First-principles data

Formula	Space group	Case	Method	Remark	Result
monoclinic GaZnAg3Mg(100) surface	P2_1/m	14.8 Å thin film	HISS	-	E_vac − E_F 4.11 eV
tetragonal GaCa5Ge2	I4/mcm	Si incorporated on the Ga sublattice (Si_Ga), site fraction 1/4	LDA	doubtful: it includes the strain energy of another functional's geometry	substitution energy -0.29 eV